{"formula": "SrMgP2O7", "sg": "P21/c", "xc": "r2SCAN", "formation energy per atom [eV atom⁻¹]": -2.90}
{"formula": "BaCoTeO5", "sg": "C2/c", "xc": "r2SCAN+U", "formation energy per atom [eV atom⁻¹]": -1.84}
{"formula": "IrLi6KO6", "sg": "R-3m, #166", "xc": "r2SCAN", "formation energy per atom [eV atom⁻¹]": -1.76}
{"formula": "Ag2MgSnS4", "sg": "P-42m", "xc": "r2SCAN", "formation energy per atom [eV atom⁻¹]": -0.65}